First-principles data

Sn2Ge5Se3Te4 (Cm), biaxially strained by +2% in the (100) plane / GW (G0W0@r²SCAN) / calculated minimum direct energy gap 0.217 eV
silicon-III, uniaxial [110] strain of -3% / r2SCAN / theoretical density 2.589 g/cm³ / mean nearest-neighbour distance 2.314 Å / shortest bond length from Si to its first coordination sphere 2.311 Å / longest Si–X distance (X = first-shell neighbor) 2.391 Å / average transverse strain 0.561 %; vs lab value: Si (Si-III (gamma), cubic, Ia-3): density 2.559 g/cm³ (metastable, after pressure release)